First-principles data

Calculations on monoclinic ordered AgSe0.5S0.5 [No. 8] with r²SCAN yield an electronic density of states at the Fermi level N(EF) of 0.30 per eV per atom.
With r²SCAN, we obtain for MnRhSb [F-43m] a Mn 3d PDOS at EF (states/eV/Mn atom) of 0.46, a Rh 4d PDOS at EF (states/eV/Rh atom) of 0.58, a Sb 5s PDOS at EF (states/eV/Sb atom) of 0.042 and a Sb 5p PDOS at EF (states/eV/Sb atom) of 0.47.
With r²SCAN, we obtain for hexagonal Hf3NiGa2Al3 [No. 189] an absolute value of the nuclear quadrupole coupling constant of nickel of 7.31 MHz, a highest nuclear quadrupole resonance frequency of nickel of 3.66 MHz, a zz component of the Ga electric-field-gradient tensor in its principal axis system of -4.85 ×10²¹ V/m², a Ga quadrupolar asymmetry parameter ηQ of 0.00, an absolute value of the nuclear quadrupole coupling constant of gallium of 20.1 MHz and a highest nuclear quadrupole resonance frequency of gallium of 10.0 MHz.
Calculations on LiCoFeO4 [Imma] with r²SCAN+U yield a ΔEf of -1.52 eV per atom.
With HSE, we obtain for Ag3SnI2F6 [C2/m] a magnitude of the largest Ag magnetic moment within atomic spheres of 0.21 μB and a magnitude of the largest I magnetic moment within atomic spheres of 0.17 μB.
Calculations on YMgAlSe4 [Imma] with r²SCAN+rVV10 yield an Y 4d PDOS per atom integrated over occupied states of 1.8, an Al 3p PDOS per atom integrated over occupied states of 1.6, a Se 4p PDOS per atom integrated over occupied states of 4.9 and an occupied Se 4p band centre relative to the VBM of -2.01 eV.
Calculations on rhombohedral Cs4HgAs2 [No. 166] with r²SCAN+rVV10 yield an effective mass of electrons of 0.31 m_0.
Calculations on orthorhombic CaSiN2 [No. 61] with r²SCAN shifted to the HSE06 gap yield a refractive index for 589 nm light polarised parallel to the a-axis of 2.16, a nb(589 nm) of 2.14 and a real part of the refractive index for E ∥ c at 589 nm of 2.14.
With r²SCAN, we obtain for Y2NiPd3Al4 [P-4m2] a calculated E_gap of 0.00 eV.
With r²SCAN+rVV10, we obtain for monoclinic NpSbSe4 [No. 12] a Se 4p PDOS per atom integrated over occupied states of 4.3 and a Se 4p-band center vs. EF (occupied states) of -2.22 eV.
Calculations on monoclinic Mg8IrBi2 [No. 12] with r²SCAN yield an electronic density of states at the Fermi level N(EF) of 0.33 per eV per atom.
With r²SCAN, we obtain for tetragonal Hf2RhAg3 [No. 99] a dNN(Hf–Rh) of 2.75 Å, a dNN(Hf–Ag) of 2.79 Å and a shortest Ag–Ag distance of 2.83 Å.